Computed values

We ran r2SCAN on the (103) surface of tetragonal Ag₂BeGeS₄ (I4̄) and found that its surface energy σ is 0.55 J m⁻².